compound & space group & functional & result \\
\hline
Sc4MgCu3 & Pmmm & DFT (r2SCAN) & states at the Fermi level per eV per atom of its element (Sc 3d) 0.94; states at the Fermi level per eV per atom of its element (Cu 3d) 0.10 \\
PaRu₃H & Pm3̄m & DFT (r2SCAN) & states at the Fermi level per eV per atom of its element (Pa 6d) 0.41; states at the Fermi level per eV per atom of its element (Pa 5f) 0.32; states at the Fermi level per eV per atom of its element (Ru 4d) 0.71; states at the Fermi level per eV per atom of its element (H 1s) 0.017 \\
Y2PdZn & P21/m & DFT (r2SCAN) & states at the Fermi level per eV per atom of its element (Y 4d) 1.05; states at the Fermi level per eV per atom of its element (Pd 4d) 0.10; states at the Fermi level per eV per atom of its element (Zn 3d) 0.009 \\
SrPdCu & P6̄m2 & DFT (r2SCAN) & states at the Fermi level per eV per atom of its element (Sr 4d) 0.31; states at the Fermi level per eV per atom of its element (Pd 4d) 0.17; states at the Fermi level per eV per atom of its element (Cu 3d) 0.12 \\
Ti₂CTe₂ & P3̄m1 & r2SCAN+rVV10 & states at the Fermi level per eV per atom of its element (Ti 3d) 1.16; states at the Fermi level per eV per atom of its element (C 2p) 0.23; states at the Fermi level per eV per atom of its element (Te 5s) 0.009; states at the Fermi level per eV per atom of its element (Te 5p) 0.76 \\
Pt₂GeBi₃ & Pm & r2SCAN+rVV10 & states at the Fermi level per eV per atom of its element (Pt 5d) 0.13; states at the Fermi level per eV per atom of its element (Ge 4s) 0.048; states at the Fermi level per eV per atom of its element (Ge 4p) 0.26; states at the Fermi level per eV per atom of its element (Bi 6s) 0.028; states at the Fermi level per eV per atom of its element (Bi 6p) 0.32 \\
Sm₂CoGa₈ & P4/mmm & DFT (r2SCAN) & states at the Fermi level per eV per atom of its element (Sm 5d) 0.39; states at the Fermi level per eV per atom of its element (Co 3d) 0.72; states at the Fermi level per eV per atom of its element (Ga 4s) 0.072; states at the Fermi level per eV per atom of its element (Ga 4p) 0.21 \\
YZr₂Pd₉ & P4/mmm & DFT (r2SCAN) & states at the Fermi level per eV per atom of its element (Y 4d) 0.11; states at the Fermi level per eV per atom of its element (Zr 4d) 0.19; states at the Fermi level per eV per atom of its element (Pd 4d) 0.021 \\
La₄Ag₃Au & Pmm2 & DFT (r2SCAN) & states at the Fermi level per eV per atom of its element (La 5d) 1.00; states at the Fermi level per eV per atom of its element (La 4f) 0.10; states at the Fermi level per eV per atom of its element (Ag 4d) 0.038; states at the Fermi level per eV per atom of its element (Au 5d) 0.048 \\
Mg₄RuPtGe₂ & P6̄m2 & DFT (r2SCAN) & states at the Fermi level per eV per atom of its element (Ru 4d) 0.57; states at the Fermi level per eV per atom of its element (Pt 5d) 0.11; states at the Fermi level per eV per atom of its element (Ge 4s) 0.037; states at the Fermi level per eV per atom of its element (Ge 4p) 0.28 \\
Y4GaC2Bi & P-6m2 & DFT (r2SCAN) & states at the Fermi level per eV per atom of its element (Y 4d) 0.16; states at the Fermi level per eV per atom of its element (Ga 4s) 0.032; states at the Fermi level per eV per atom of its element (Ga 4p) 0.41; states at the Fermi level per eV per atom of its element (C 2p) 0.032; states at the Fermi level per eV per atom of its element (Bi 6s) 0.012; states at the Fermi level per eV per atom of its element (Bi 6p) 0.36 \\
Ta3Nb4 & I4/mmm & DFT (r2SCAN) & states at the Fermi level per eV per atom of its element (Ta 5d) 1.07; states at the Fermi level per eV per atom of its element (Nb 4d) 1.15 \\
TiTa₅Mo₆ & Immm & DFT (r2SCAN) & states at the Fermi level per eV per atom of its element (Ti 3d) 1.19; states at the Fermi level per eV per atom of its element (Ta 5d) 0.46; states at the Fermi level per eV per atom of its element (Mo 4d) 0.92 \\
La₆Mg₅Al & Cmmm & DFT (r2SCAN) & states at the Fermi level per eV per atom of its element (La 5d) 1.38; states at the Fermi level per eV per atom of its element (La 4f) 0.13; states at the Fermi level per eV per atom of its element (Al 3p) 0.71 \\
NiAl₅ & P4/mmm & DFT (r2SCAN) & states at the Fermi level per eV per atom of its element (Ni 3d) 0.37; states at the Fermi level per eV per atom of its element (Al 3p) 0.21 \\
Ti₂AlC & R3m & DFT (r2SCAN) & states at the Fermi level per eV per atom of its element (Ti 3d) 0.51; states at the Fermi level per eV per atom of its element (Al 3p) 0.12; states at the Fermi level per eV per atom of its element (C 2p) 0.024 \\
TiCuSi & Pnma & DFT (r2SCAN) & states at the Fermi level per eV per atom of its element (Ti 3d) 1.28; states at the Fermi level per eV per atom of its element (Cu 3d) 0.13; states at the Fermi level per eV per atom of its element (Si 3p) 0.11 \\
MnNpO₄ & Cmmm & r2SCAN+U & states at the Fermi level per eV per atom of its element (Mn 3d) 0.31; states at the Fermi level per eV per atom of its element (Np 6d) 0.017; states at the Fermi level per eV per atom of its element (Np 5f) 0.35; states at the Fermi level per eV per atom of its element (O 2p) 0.053 \\
BaYMg₆ & P6̄m2 & DFT (r2SCAN) & states at the Fermi level per eV per atom of its element (Ba 5d) 2.00; states at the Fermi level per eV per atom of its element (Y 4d) 2.17 \\
YPdCuZn & R3m & DFT (r2SCAN) & states at the Fermi level per eV per atom of its element (Y 4d) 0.88; states at the Fermi level per eV per atom of its element (Pd 4d) 0.15; states at the Fermi level per eV per atom of its element (Cu 3d) 0.076; states at the Fermi level per eV per atom of its element (Zn 3d) 0.010 \\
Ta₂Ni₉Ga & P4/mmm & DFT (r2SCAN) & states at the Fermi level per eV per atom of its element (Ta 5d) 0.94; states at the Fermi level per eV per atom of its element (Ni 3d) 0.38; states at the Fermi level per eV per atom of its element (Ga 4s) 0.011; states at the Fermi level per eV per atom of its element (Ga 4p) 0.49 \\
Y₄Pd₂Cu & R3̄m & DFT (r2SCAN) & states at the Fermi level per eV per atom of its element (Y 4d) 0.71; states at the Fermi level per eV per atom of its element (Pd 4d) 0.10; states at the Fermi level per eV per atom of its element (Cu 3d) 0.13 \\
Rb₂Zn₃AcF₁₂ & R3̄m & DFT (r2SCAN) & states at the Fermi level per eV per atom of its element (Zn 3d) 0.90; states at the Fermi level per eV per atom of its element (Ac 6d) 0.018; states at the Fermi level per eV per atom of its element (Ac 5f) 0.010; states at the Fermi level per eV per atom of its element (F 2p) 0.44 \\
RhAu₂Bi₈ & C2/m & r2SCAN+rVV10 & states at the Fermi level per eV per atom of its element (Rh 4d) 0.50; states at the Fermi level per eV per atom of its element (Au 5d) 0.10; states at the Fermi level per eV per atom of its element (Bi 6s) 0.048; states at the Fermi level per eV per atom of its element (Bi 6p) 0.46 \\